| crystal | case | functional | result |
|---|---|---|---|
| wurtzite GaN with Zn on 4.17% of the cation sites and Si on 4.17% of the cation sites | stress-free, one quasi-random Ga44Zn2Si2N48 cell | r2SCAN+rVV10 | mean Bader net atomic charge on gallium 1.67 e; mean Bader net atomic charge on zinc 1.12 e; mean Bader net atomic charge on silicon 3.14 e; mean Bader net atomic charge on nitrogen -1.71 e |
| gallium-doped Al0.67Sc0.33N, hexagonal BN-like polymorph with planarity enforced, 50% cation-site doping | stress-free, one quasi-random Ga24Sc16Al8N48 cell | r2SCAN+rVV10 | mean Bader net atomic charge on gallium 1.68 e; mean Bader net atomic charge on aluminum 2.50 e; mean Bader net atomic charge on scandium 1.89 e; mean Bader net atomic charge on nitrogen -1.89 e |
| scandium-doped GaN, hexagonal BN-like polymorph with planarity enforced, 50% cation-site doping | clamped to the wurtzite phase's (0001) plane at -1% biaxial strain, one quasi-random Ga24Sc24N48 cell | r2SCAN+rVV10 | mean Bader net atomic charge on gallium 1.67 e; mean Bader net atomic charge on scandium 1.87 e; mean Bader net atomic charge on nitrogen -1.77 e |
| Li/Nb co-substituted wurtzite GaN with cation-site fractions of 12.5% Li and 12.5% Nb | stress-free, one quasi-random Ga36Li6Nb6N48 cell | r2SCAN+rVV10 | mean Bader net atomic charge on gallium 1.65 e; mean Bader net atomic charge on niobium 2.37 e; mean Bader net atomic charge on lithium 0.87 e; mean Bader net atomic charge on nitrogen -1.65 e |
| B3-type Al0.75Sc0.25N with Ga at 33.3% cation-site occupancy | stress-free, one quasi-random Al20Ga16Sc12N48 cell | r2SCAN+rVV10 | mean Bader net atomic charge on gallium 1.62 e; mean Bader net atomic charge on scandium 1.87 e; mean Bader net atomic charge on aluminum 2.49 e; mean Bader net atomic charge on nitrogen -2.04 e |
| GaN, layered hexagonal, buckling suppressed by constraint, cation-site dopants Zn (16.7%) and Hf (16.7%) | stress-free, one quasi-random Ga32Zn8Hf8N48 cell | r2SCAN+rVV10 | mean Bader net atomic charge on gallium 1.69 e; mean Bader net atomic charge on zinc 1.13 e; mean Bader net atomic charge on hafnium 2.37 e; mean Bader net atomic charge on nitrogen -1.71 e |
| boron-doped Ga0.75Sc0.25N, hexagonal BN-like polymorph with planarity enforced, 12.5% cation-site doping | stress-free, one quasi-random Ga30Sc12B6N48 cell | r2SCAN+rVV10 | mean Bader net atomic charge on gallium 1.67 e; mean Bader net atomic charge on boron 2.24 e; mean Bader net atomic charge on scandium 1.90 e; mean Bader net atomic charge on nitrogen -1.80 e |
| cubic rocksalt (B1) GaN with 41.7% erbium substitution on the cation sublattice | stress-free, one quasi-random Ga28Er20N48 cell | r2SCAN+rVV10 | mean Bader net atomic charge on gallium 1.60 e; mean Bader net atomic charge on erbium 1.95 e; mean Bader net atomic charge on nitrogen -1.75 e |
| wurtzite GaN doped with 41.7% Sc on the cation sites, with the dopants aligned in continuous columns along the c axis | stress-free, Ga28Sc20N48 cell | r2SCAN+rVV10 | mean Bader net atomic charge on gallium 1.64 e; mean Bader net atomic charge on scandium 1.89 e; mean Bader net atomic charge on nitrogen -1.75 e |
| wurtzite Ga0.75Sc0.25N with B on 2.08% of the cation sites | stress-free, one quasi-random Ga35Sc12BN48 cell | r2SCAN+rVV10 | mean Bader net atomic charge on gallium 1.65 e; mean Bader net atomic charge on scandium 1.89 e; mean Bader net atomic charge on boron 2.19 e; mean Bader net atomic charge on nitrogen -1.72 e |
| Mg/Zr co-substituted wurtzite GaN with cation-site fractions of 4.17% Mg and 4.17% Zr | stress-free, one quasi-random Ga44Mg2Zr2N48 cell | r2SCAN+rVV10 | mean Bader net atomic charge on gallium 1.66 e; mean Bader net atomic charge on magnesium 1.69 e; mean Bader net atomic charge on zirconium 2.31 e; mean Bader net atomic charge on nitrogen -1.69 e |
| rock salt Ga0.75Sc0.25N with Lu on 4.17% of the cation sites | stress-free, one quasi-random Ga34Sc12Lu2N48 cell | r2SCAN+rVV10 | mean Bader net atomic charge on gallium 1.70 e; mean Bader net atomic charge on scandium 1.92 e; mean Bader net atomic charge on lutetium 1.98 e; mean Bader net atomic charge on nitrogen -1.77 e |